DFT results

LaZn3As3 in Pnma, #62 / r2SCAN+rVV10 / crystal density: 6.31 g/cc / signed distance to the hull of all other phases (positive above): -48 meV/atom / cohesive energy per atom: 3.35 eV/atom
wolframite-type magnesium tungsten oxide in P2/c, #13, gap: HSE06, wavelength: 589, thickness: 500 / r2SCAN+U / computed Kane energy EP of the lowest direct interband transition: 1.18 eV
La3Mn2S6Cl in P2_1, #4 / r2SCAN meta-GGA / heat of formation: -2.0 eV/atom
yttrium mononitride (YN) in P6_3/mmc, #194 / r2SCAN+rVV10 / heat of formation: -1.9 eV/atom; vs observed: YN (fcc, Fm-3m): formation enthalpy -71.5 kcal/mol, or -1.55 eV/atom (298 K)
Ra3La(CN2)2F5 in Cm, #8 / HSE06 hybrid DFT / heat of formation: -2.3 eV/atom
BiCu3Mn4O12 in Im-3, #204 / r2SCAN meta-GGA / heat of formation: -1.6 eV/atom
GaCrTeO6 in P42nm / r2SCAN+U / bulk modulus B0: 218 GPa
Rb2Sb4S7 in P-1, #2, (10-1) surface plane / r2SCAN+rVV10 / surface energy σ: 0.2 J/m^2
ScVMo in Imma, #74 / r2SCAN meta-GGA / crystal density: 5.98 g/cc / signed distance to the hull of all other phases (positive above): 143 meV/atom / cohesive energy per atom: 4.72 eV/atom / D(EF): 1.02 per eV per atom
calcium selenite (CaSeO3) in P2_1, #4 / r2SCAN meta-GGA / bulk modulus B0: 23 GPa
SrH(OH) in P2_1/m, #11 / r2SCAN meta-GGA / magnetic moment: 0.0 μ_B/atom
Ba3PdSb2 in Pnma / r2SCAN meta-GGA / modulus of rigidity (G): 17.2 GPa / Young's modulus: 43.7 GPa